First-principles data

Ca2PrAs2Br in P-3m1; r2SCAN+rVV10; formation energy -1.78 eV/atom
rhombohedral Ta$_{8}$BaO$_{12}$ in No. 148; r2SCAN; formation energy -2.54 eV/atom
LaCuO2 in Pa-3; r2SCAN+U; formation energy -2.43 eV/atom
trigonal Al$_{2}$BaO$_{4}$ in No. 162; r2SCANh; formation energy -3.34 eV/atom [experiment: Al2BaO4 (P63): formation enthalpy -2326 kJ/mol]
cubic Al$_{16}$SiAs$_{15}$ in No. 217; r2SCAN; formation energy -0.55 eV/atom
BeIrSbTe2 in Pca21; r2SCAN+rVV10; formation energy -0.40 eV/atom
tetragonal LuLiF$_{4}$ in No. 125; r2SCAN; formation energy -3.99 eV/atom
cubic Co in No. 225; r2SCAN; formation energy 0.00 eV/atom [experiment: formation enthalpy 0.11 kcal/mol (β, fcc, 298 K, relative to hexagonal α-Co)]
Sr2DyTaO6 in P21/c; r2SCAN; formation energy -3.48 eV/atom
Ca2CdSb2 in Pnma; HSE06+D3; formation energy -0.94 eV/atom
hexagonal CdCu$_{3}$ in No. 194; r2SCAN; formation energy 0.05 eV/atom
beta-PbO$_{2}$ in No. 136; r2SCAN; formation energy -0.95 eV/atom [experiment: formation enthalpy -277 kJ/mol (rutile, 298 K)]